First-principles data

Q: What does r2SCAN give for Fe on Ga's site next to Si on Ga's site in wurtzite GaN [P63mc] (charge 0, C1 symmetry)?
A: The mean distance from Si to 4 N neighbours (for the defect's Si) is 1.775 Å and the net spin moment is 4 μB.

Q: What does RPBE at r2SCAN's lattice give for the complex formed by a substitutional Si impurity at the Al site and a substitutional Zr impurity at the Al site in aluminum nitride (charge state +1, C1 symmetry)?
A: The mean distance from Si to 4 N neighbours (for the defect's Si) is 1.769 Å.